DFT results

We ran r2SCAN+SOC on MnZnSi (space group P4/nmm, #129) (remark: not the ground state) and found that its net moment is 0.74 μB per atom.
We ran DFT-LDA on VIrSb (space group F-43m, #216) (at 2.5 GPa) and found that its net moment is 0.33 μB per atom.